Calculated properties

Within r2SCAN molecular dynamics, the recoil ejection of CuO from the surface of clean Cu(111) surface after addition of 4.6 O/nm² (collective kick of the CuO unit (shared ligands in) along the surface normal, outward, 9 Cu–Cu and 2 O–Cu bonds to the surface, Cu at −1.10 Å relative to the highest atom, 0.66 nm² cell, 0 K, one 7.869 eV trajectory) is found to have a force pulling the CuO back (at 13.34 fs) of 3.02 eV/Å, a force pulling the CuO back (at 26.01 fs) of 3.26 eV/Å, a force pulling the CuO back (at 41.71 fs) of 3.64 eV/Å, a force pulling the CuO back (at 61.47 fs) of -1.05 eV/Å, a force pulling the CuO back (at 81.3 fs) of 1.62 eV/Å and a force pulling the CuO back (at 99.22 fs) of 2.72 eV/Å.

the gas-phase ion-pair formation e⁻ + Sc(NEtMe)2(OH) → Sc(NEtMe)(OH)⁻ (rearranged) + NEtMe⁺ (rearranged) + e⁻ was studied in PBE0-D3(BJ)//ωB97X-D3(BJ) (remark: not checked against measurements), where its thermochemical threshold energy at 0 K equals 8.27 eV.

Ca-doped polar orthorhombic Hf0.25Zr0.75O2 (Pca2₁) with Ca on 6.25% of cation sites and charge-compensating vacancies on 3.12% of O sites (no applied stress, one SQS realization with cell contents Zr23Hf7Ca2O62) was studied in r2SCAN+rVV10, where its mean Bader charge of Ca equals 1.58 e, its mean Bader charge of Zr equals 2.68 e, its mean Bader charge of Hf equals 2.72 e and its mean Bader charge of O equals -1.35 e.

Within ωB97X-D3(BJ), gaseous SbH2(NiPr2)⁺ (doublet, cation of: (diisopropylamido)dihydridoantimony) (remark: the ion is at best metastable) is found to have a zero-point energy of 5.722 eV.

a near-interface Ga dangling bond (three N neighbours) with an extra H, SiO2 on polar-face Al0.25Ga0.75N (0.6 Å inside Al0.25Ga0.75N from interface 1, where its (0001) metal face meets SiO2) was studied in hybrid DFT (HSE06) (remark: one site in one model; a lower structure may be missing; not checked against measurements), where its passivation reaction energy (negative if exothermic) exchanging atoms with H2 molecules (Fermi level at mid-gap of Al0.25Ga0.75N) equals 0.15 eV.

Within rev-vdW-DF2, In2 cluster adsorbed on monolayer MoSe2 (lowest total energy among the structures sampled, no cluster-surface reaction) (remark: the same calculation in r2SCAN+rVV10 missed its lab check) is found to have a binding energy per atom against isolated adatoms (positive if bound) of 0.16 eV, an energy to detach one atom as an isolated adatom of 0.31 eV and a binding energy per atom against free atoms (positive if bound) of 1.32 eV.

Within r2SCAN+rVV10, the reaction Si-H + HCl → Si-Cl + H2 of one molecule with one Si-H bond in silicon-rich amorphous SiN:H containing 13 at.% hydrogen (modeled as Si52N56H16) (H bound to 1 Si is displaced from Si with 1 H and 3 N ligands, at a single representative 1.48 Å bond) (remark: this method missed its lab check on reaction energies; the glass is a bond-switching model) is found to have a free energy of reaction (each gas at 1 bar, with the by-product removed to the gas, 25 °C) of -0.82 eV, a free energy of reaction (each gas at 1 bar, with the by-product removed to the gas, 400 °C) of -0.73 eV and a free energy of reaction (each gas at 1 bar, with the by-product removed to the gas, 900 °C) of -0.63 eV.

W_Ga accompanied by added H near the interface of an a-SiO2 layer on a-InGaZnO4 (model #2) (z = 1.8 Å into amorphous InGaZnO4, with z = 0 at interface 1) was studied in hybrid DFT (HSE06) (remark: one site in one model; includes a wider rearrangement of the stack; an unsure charge correction; the passivant doesn't stay bonded at the defect; not checked against measurements), where its passivation reaction energy (negative if exothermic) exchanging atoms with H2 molecules (Fermi level at mid-gap of amorphous InGaZnO4) equals -1.49 eV.

Sc on Al's site next to a vacancy of Al in wurtzite AlN (P63mc) (charge -2, spin 1/2, about C1 symmetry, nucleus: Al with 4 N at 1.87 to 1.90 Å, 1.87 Å from the atom with the most spin, the higher in isotropic coupling's size of 2 such) was studied in DD-PBE0 on HSE06 geometries (remark: the isotropic part lacks core polarization), where its isotropic ²⁷Al hyperfine coupling a equals -29.3 MHz and its axial ²⁷Al hyperfine coupling b (A∥ = a + 2b) equals 1.24 MHz.

Ru54Mo36N10 in amorphous form (quenched from the melt) was studied in DFT-PBEsol (remark: a learned potential made the glass), where its density of states at the Fermi level equals 0.81 states/(eV atom).

Within hybrid DFT (HSE06), germanium substituting for lanthanum next to silicon substituting for lanthanum in hexagonal La2O3 (charge -1, spin 1/2, about C1 symmetry, nucleus: La with 7 O at 2.32 to 2.75 Å, 3.86 Å from the atom with the most spin) (remark: this charge is never the stable one; the isotropic part lacks core polarization) is found to have a principal ¹³⁹La hyperfine value (smallest in size) of 7.67 MHz, a principal ¹³⁹La hyperfine value (middle in size) of 7.90 MHz and a principal ¹³⁹La hyperfine value (largest in size) of 12.8 MHz.

Within HSE06 on r2SCAN geometries, an In atom (neighbours O at 2.07, 2.09, 2.13, 2.15 and 2.26 Å; nearest metal Zn at 3.16 Å; 4.34 Å from the defect) at an O vacancy holding one H (charge 0; as H on metal; the missing O was bonded to 2 In and 2 Ga; nearest metals Ga at 2.0 Å, In at 2.1 Å, Ga at 2.2 Å, In at 2.2 Å and Zn at 3.4 Å) in amorphous In-Ga-Zn oxide (In:Ga:Zn = 2:3:1) (remark: not checked against measurements; a learned potential made the glass; it may ionize in a larger cell; this method's Ga and In couplings were 30 to 70% too small in two measured radicals; the isotropic part lacks core polarization; this form is never the stable one in HSE06) is found to have an isotropic ¹¹⁵In hyperfine coupling of 178 MHz, a principal ¹¹⁵In hyperfine value (smallest in size) of 177 MHz, a principal ¹¹⁵In hyperfine value (middle in size) of 178 MHz and a principal ¹¹⁵In hyperfine value (largest in size) of 180 MHz.

Within DD-r2SCAN, aluminum substituting for yttrium next to interstitial oxygen in C-type O3Y2 (lowest formation energy configuration for each q) (remark: not checked against measurements) is found to have a transition level above valence band (+2/0) of 1.58 eV, a pressure coefficient of the transition level's height above the valence band (+2/0) of -11 meV/GPa and a pressure coefficient of the transition level's depth below the conduction band (+2/0) of 40 meV/GPa.

The recoil ejection of Br from the surface of Br-modified Ge(100) (1.6 Br atoms/nm² added to the clean p(2×2) buckled-dimer surface) (single recoil event of 3.845 eV, outermost Br knocked outward at 0° to the surface normal, 1 Br-Ge bond to the substrate, 1.28 nm² supercell at 0 K) was studied in r2SCAN molecular dynamics, where its force pulling the Br back (at 17.36 fs) equals 1.93 eV/Å, its force pulling the Br back (at 38.43 fs) equals 1.73 eV/Å, its force pulling the Br back (at 64.27 fs) equals 1.32 eV/Å, its force pulling the Br back (at 91.04 fs) equals 0.97 eV/Å and its force pulling the Br back (at 133.04 fs) equals 0.39 eV/Å.

an extra Rh atom in amorphous GeS2 (mean over cells' lowest sites) was studied in HSE06 on r2SCAN geometries (remark: not checked against measurements; a learned potential made the glass; the guest binds to a flaw of the glass in some cells; charge or spin leaves the guest in some cells; an electronic state is unsure; inside a band), where its transition level above valence band (+3/+1) equals -0.24 eV.

Within DFT (r2SCAN), an extra Ge atom in amorphous Mo2C (relaxed from the largest voids, mean over sites) (remark: a learned potential made the glass) is found to have a Bader charge of Ge (at rest) of -0.45 e, a Bader volume of Ge (at rest) of 14.9 Å³, a magnetic moment of Ge (at rest) of 0 μB and a distance from Ge to its nearest atom (at rest) of 2.36 Å.